DFT results

crystal & system & functional & remark & result \\
\hline
elementary step MoOBr* → MoBr* + O* on β-Mo2N(001) (Mo/N termination) & - & rev-vdW-DF2 & this method puts whole depositions too far uphill & reaction energy with each species adsorbed separately 1.28 eV \\
breakdown of CHC(C)CHCHC already adsorbed on Al-terminated Ni2Al3(10-11) into CHCCHCHC* and adsorbed C & - & rev-vdW-DF2 & not checked against measurements & reaction energy with each species adsorbed separately -0.79 eV \\
hydrogenated amorphous Si network (H12Si108) in which 10% of the atoms are H & reaction Si-H + HCl → Si-Cl + H2 of one molecule with one Si-H bond, at one representative 1.5 Å bond, attacked Si with bond lengths Si–H 1.50 Å and Si–Si 2.33, 2.35 and 2.48 Å, leaving H bonded to 1 Si & rev-vdW-DF2 on r2SCAN+rVV10 geometries & the same calculation in r2SCAN+rVV10 missed its lab check on reaction energies; a learned potential made the glass; some cells of the glass have a lower form & net reaction energy (zero at infinitely separated molecule and glass, byproduct evolved as free gas, exothermic negative) -0.49 eV \\
amorphous SiO2 with 4.1 OH per nm² & reaction O-H* + O-GeMe3* → (O)2GeMe2* + CH4 (later ligand exchange; following O-H* + GeMe4 → O-GeMe3* + CH4; the grafted Ge is bonded to one O of the surface), 1.45 nm² cell & RPBE//r2SCAN+rVV10 & not checked against measurements; one patch of a glass that a learned potential made & energy of reaction including desorption of the gaseous product -0.41 eV; reaction energy to the bound products, pre-desorption -0.34 eV; energy change on desorption of the product molecule (adsorbed → gas) -0.07 eV \\